Simulation summary

[r2SCAN+rVV10 with HSE06 band edges] Fm-3m Al(111) on I-43d Th3P4(110), fit 3 (remark: this method failed a lab check: a barrier's change between two metals on one substrate): Schottky barrier height for electrons = -0.261 eV, Schottky barrier height for holes = 0.807 eV
[r2SCAN+rVV10] P-6m2 TaN(10-10) on Amm2 BaTiO3(100) (remark: this method failed a lab check: work of separation): W_sep = 2.03 J/m^2